Simulation summary

NbN [#187], Pt_i diffusion by optB86b-vdW on r2SCAN geometries (remark: not checked against measurements) => migration energy in the (001) plane 2.38 eV, migration energy for three-dimensional diffusion 2.97 eV, solution energy at the highest saddle point, relative to bulk Pt 13.61 eV, true interstitial energy above the ground-state configuration on a host lattice site 0.67 eV, activation energy for migration as a true interstitial, with no stop on a host atom's site 2.30 eV
VN [#187], vacancy-assisted bismuth migration, on the V sublattice, in a pair with one V vacancy by RPBE on r2SCAN geometries (remark: not checked against measurements; a structure wasn't relaxed in its final electronic state; activation energies built on it missed their lab check) => migration energy in the (001) plane 2.92 eV, upper bound on the barrier to 3D long-range migration, Em 3.04 eV, highest saddle-point energy for solute jumps, relative to the most stable solute–vacancy pair 1.52 eV